First-principles data

1. NbV₄Ir₅ (P4/mmm): DFT (r2SCAN) log moment slope with log volume 6.52, hydrostatic bulk modulus 269 GPa
2. Y2ZnAs (Amm2): DFT (r2SCAN) log moment slope with log volume -1.08, hydrostatic bulk modulus 78.2 GPa
3. VCrB₄ (Immm): DFT (r2SCAN) log moment slope with log volume 3.13, hydrostatic bulk modulus 224 GPa
4. Nb₁₄VW (P4/mmm): DFT (r2SCAN) log moment slope with log volume 2.36, hydrostatic bulk modulus 177 GPa